Computed values

GGA-PBEsol predicts that wurtzite GaN with 8.33% Ca and 4.17% Nb on the cation sublattice (σ = 0, single SQS configuration, Ga42Ca4Nb2N48) (remark: not checked against measurements) has a κ_⊥ (static, perpendicular to c, fixed strain) of 11.02 and an ε_∥(0) for E ∥ c at fixed strain of 12.34.
PBEsol (partly with r2SCAN force constants) + T-matrix and Boltzmann transport gives yttrium on the silicon site in 3C-silicon carbide (1 × 10^20 defects per cm^3, each with charge +1 and 2 unpaired electrons, no phonon scattering by free carriers) (remark: the same calculation in r2SCAN missed its lab check on dopants that give free carriers; the defect's scattering is probably a little low; leaves out scattering by the defect's spin or reorientation; may not be converged in the phonon mesh; from a small supercell, whose images affect the defect strongly) a κ_L (300 K, defect IFC perturbation only) of 176 W/m·K.
r2SCAN+rVV10 predicts that the band of the C-H stretch of CH bonded to two C and Hf (5 modes per cell) at the reacting site before the step O-Hf(C5H5)(OH)2* + H2O → O-Hf(OH)3* + CpH (earlier: HfCp(NMe2)3 binds at O-H and loses NMe2 as HNMe2, then H2O replaces the grafted group's NMe2 with OH, releasing HNMe2 (twice)) on α-cristobalite SiO2(101) with 4.9 single silanols per nm² (1.6 nm² cell) (remark: such values missed their lab check in r2SCAN+rVV10) has a harmonic frequency ω of the band's lowest-frequency mode of 3196 cm^-1 and a harmonic frequency ω of the band's highest-frequency mode of 3227 cm^-1.
rev-vdW-DF2 predicts that the splitting of surface-bound SiH2I2 into adsorbed SiH2I and one iodine adatom on the silicon-terminated (10-12) face of NbSi2 precovered with 16.9 niobium atoms per square nanometer (cell cross-section 1.53 nm^2) (remark: this method missed its lab check on clean surfaces' barriers; the surface itself rearranges; the layer rearranges into a lower form than its reference; an adsorbed state may be short-lived; the layer has a lower arrangement that the search missed; the layer is metastable; no saddle, as the path falls straight to the products; a reactant or product has no intact minimum; further bonds break past the saddle) has a maximum of the proposed path's energy profile (separately adsorbed products set to zero) of 3.51 eV.
LAK with a full core hole on r2SCAN geometries predicts that an O atom (neighbours Ga at 1.83 Å (which has 4 O), Ga at 1.88 Å (4 O), Ga at 1.92 Å (5 O); 2.4 Å from the defect) at an O vacancy (charge 0; the missing O was bonded to 2 In and 2 Ga; nearest metals In at 1.9 Å, Ga at 2.2 Å, In at 2.3 Å, Ga at 2.4 Å and In at 2.9 Å) in amorphous InGaZnO_x (In/Ga/Zn molar ratio 3/2/1) (convolved with a 1 eV broadening function, energies calibrated on the observed peak of ZnO) (remark: not checked against measurements; a learned potential made the glass) has an O K-edge absorption cross section at the 1st of 2 peaks of 1.16 Mb and a cross section at the 2nd of 2 maxima in the O K-edge NEXAFS of 0.49 Mb.
HISS gives V_Ga near the interface of an Al2O3 layer on the As-terminated In0.5Ga0.5As(001) surface (5.4 Å into In0.5Ga0.5As from interface 2, lower As-terminated (001) In0.5Ga0.5As against Al2O3, site bonded to 4 As) (remark: one site in one model; a metastable level in HSE06; the defect moves or rebonds away from this site; includes a wider rearrangement of the stack; the same calculation in HSE06 missed its lab check) an ε(0/-1) − E_VBM, In0.5Ga0.5As of 0.36 eV.
r2SCAN ΔSCF on r2SCAN+rVV10 geometries gives a C atom (bonded to 3 H and C) of intact adsorbed acetic acid on hydroxylated α-Al2O3(0001), with 5.1 terminal OH and 5.1 bridging OH per nm² (coverage 0.73 per nm²) (remark: not checked against measurements; a bond of the surface opens) a ΔBE(C 1s) vs. C bonded to 3 H and C in AcOH(g) of 0.15 eV, an initial-state contribution to the C 1s core-level shift relative to C bonded to 3 H and C in gas-phase AcOH of 1.20 eV and a ΔBE_final-state(C 1s) vs. C bonded to 3 H and C in AcOH(g) of -1.05 eV.
RPBE predicts that Sn at the Rh(111)/TiN(111) coincidence interface with Ti-terminated TiN (one impurity atom per 1.00 nm², near-coincidence match of 16:13 surface cells, in-plane rotation 13.9°, misfit accommodated by straining TiN -0.4% and -0.4%) (remark: the same calculation in r2SCAN missed its lab check; an idealized interface, with no sites tried inside the TiN; the conductor would break within itself first) has a free-surface minus interface segregation energy per solute atom (Rice-Wang, negative = embrittling), with the solute on the TiN fracture surface of -0.16 eV.
HSE06 predicts that vanadium (V, which isn't a vacancy) on B's site in BN (F-43m) (charge 0, spin 1, about Td symmetry, nucleus: V with 4 N at 1.83 Å, part of the defect and with the most spin) (remark: not checked against measurements) has a ⁵¹V quadrupolar coupling constant of 0.00 MHz.
r²SCAN predicts that an O atom (bonded to 1 In, 1 Ga and 1 Zn; 3.83 Å from the defect) at an O vacancy with one H 3.7 Å away (charge -1; as H on metal; the missing O was bonded to 1 In, 1 Ga and 2 Zn; the metals nearest to the vacant site are Ga at 1.2 Å, Ga at 1.7 Å, Ga at 2.8 Å, Zn at 3.0 Å and In at 3.3 Å) in a-InGaZnO4 (cooling rate 3 K/ps) (remark: not checked against measurements; a learned potential made the glass; it may ionize in a larger cell; metals trap two of the electrons, and in HSE06 such forms are almost never as stable as charge +1; without the cell's charged background, about 0.2 eV higher per unit of positive charge; with the core hole its sign may differ) has an initial-state O 1s binding energy relative to the average for oxygen in the defect-free film of -0.26 eV and an initial-state O 1s core-level binding energy shift relative to the same atom in the defect-free structure of 0.10 eV.
RPBE ΔSCF on r2SCAN+rVV10 geometries gives a surface Ru atom (bonded to 9 Ru, and to Cl of the adsorbate; level with the adsorbate-free surface's top heavy atom; one of 2 alike) beside intact adsorbed PCl3 on pristine Ru(0001) (adsorbed at an areal density of 0.99/nm²) (remark: its lab check passed, but had no case like this; at best metastable, as a reacted form is lower) a Ru 3d5/2 core-level binding energy relative to E_F (calibrated against one experimental peak) of 279.75 eV and a Ru 3d5/2 core-level shift with respect to the substrate line of -0.25 eV.
RPBE on rescaled rev-vdW-DF2 geometries gives Pd(111) with subsurface interstitial O (oxygen overlayer of 15.1 atoms/nm² (9 per cell), most loosely bound atom at its most stable interstitial site within a depth of 2.15 Å, others left adsorbed) (remark: the same calculation in rev-vdW-DF2 missed its lab check on pure metals; a host atom moved far off its site; metastable, as a structure with a displaced host atom lies over 1 eV lower; reference state: metastable, as a structure with a displaced host atom lies over 1 eV lower) an energy relative to the adsorbed state O* of -0.89 eV.
DD-PBE0 on HSE06 geometries gives Al on Ga's site next to Mn on Ga's site in wurtzite GaN (P63mc) (charge 0, spin 2, about Cs symmetry, nucleus: Ga with 4 N at 1.94 to 1.95 Å, 3.2 Å from the atom with the most spin, mean of 2 alike) (remark: the isotropic part lacks core polarization) a Fermi contact term for ⁶⁹Ga of 17.2 MHz and a ⁶⁹Ga anisotropic hyperfine parameter b (A∥ = a + 2b) of 1.29 MHz.
HSE06 gives silver on the zirconium site in monoclinic zirconia (P2_1/c) (M_tot = 1 μ_B at q = +2, M_tot = 0 μ_B at q = +1, metastable state at q = +1) (remark: the same atoms are lower as another defect; the host also self-traps holes; such energies were too low in their lab check) a vertical valence-band-to-defect transition energy, initial charge +2 of 1.50 eV.
PBEsol on rescaled r2SCAN geometries gives the H-H pair (interstitial H) in Mo (Im-3m) (108-site supercell, 2.75 Å apart, sharing 1 host neighbour, each H beside 4 Mo) (remark: not checked against measurements) a pair binding energy (positive when binding is favorable) of 0.009 eV.
r2SCAN+rVV10 gives tetragonal (P42/nmc) HfO2 with La on 12.5% of the cation sites and F on 6.25% of the anion sites (stress-free, one quasi-random Hf28La4O60F4 cell) (remark: not checked against measurements; the tetragonal cell is distorted, and is tetragonal only on average) a one third of the trace of the optical dielectric tensor of 4.59.